Mo₃VSe₄Te₄ [#1], neutral vacant Te site (site 3 of 4), supercell size: 24 atoms
functional: PBEsol+DMFT
maximum dynamically screened moment of a d shell in the paramagnetic state: 0.454 Bohr magnetons
highest instantaneous on-site magnetic moment of the d electrons: 1.894 Bohr magnetons

HfNiSi2 [P4/nmm], (100) surface, 3.7 Å film
functional: PBEsol+DMFT
maximum dynamically screened moment of a d shell in the paramagnetic state: 0.037 Bohr magnetons
highest instantaneous on-site magnetic moment of the d electrons: 0.998 Bohr magnetons
quasiparticle mass enhancement: 1.052

beta-YDS [#12], Cr-on-Si substitution, 16.7% Cr doping
functional: PBEsol+DMFT
maximum dynamically screened moment of a d shell in the paramagnetic state: 1.875 Bohr magnetons
highest instantaneous on-site magnetic moment of the d electrons: 2.232 Bohr magnetons

CrIr3 [Pm-3m], Pt substituting for Cr, 25% Pt
functional: PBEsol+DMFT
maximum dynamically screened moment of a d shell in the paramagnetic state: 0.769 Bohr magnetons
highest instantaneous on-site magnetic moment of the d electrons: 2.216 Bohr magnetons

V₆FeIr [#200], neutral Ir antisite on the Fe site, supercell size: 32 atoms
functional: PBEsol+DMFT
maximum dynamically screened moment of a d shell in the paramagnetic state: 0.207 Bohr magnetons
highest instantaneous on-site magnetic moment of the d electrons: 1.853 Bohr magnetons

ScZrRuIr [#216]
functional: PBEsol+DMFT
maximum dynamically screened moment of a d shell in the paramagnetic state: 0.059 Bohr magnetons
highest instantaneous on-site magnetic moment of the d electrons: 1.452 Bohr magnetons
quasiparticle mass enhancement: 1.067

Heusler-type trimanganese silicide
functional: PBEsol+DMFT
maximum dynamically screened moment of a d shell in the paramagnetic state: 2.227 Bohr magnetons
highest instantaneous on-site magnetic moment of the d electrons: 2.700 Bohr magnetons

BaCuNiF₆ [#5]
functional: PBEsol+DMFT
maximum dynamically screened moment of a d shell in the paramagnetic state: 1.923 Bohr magnetons
highest instantaneous on-site magnetic moment of the d electrons: 1.942 Bohr magnetons